Computed values

[PBEsol] Hf₂CN [Pmm2]: theoretical energy band gap = 0.00 eV
[r2SCAN] plutonium indium silicide (Pu₂InSi) [P4/mmm] (remark: not the ground state): theoretical energy band gap = 0.00 eV
[LAK] FeSeSN₃Cl₂ [P-1]: theoretical energy band gap = 0.40 eV
[r2SCAN] InScPt₂Ga₂ intermetallic [P-3m1]: theoretical energy band gap = 0.00 eV
[HSE06] Ga₂B₂NAs₃ [Amm2]: theoretical energy band gap = 0.00 eV
[HSE06] cesium monouranate [I4/mmm], +2.25% biaxial strain in the (001) plane, other dimensions held: theoretical energy band gap = 3.66 eV
[WC] barium bismuth arsenide (Ba₃Bi₂As₄) [C2/c], on the lattice of Ba3Bi2P4: theoretical energy band gap = 0.00 eV
[HSE06] BaCu3O4 [Cmmm] (remark: doubtful): theoretical energy band gap = 2.63 eV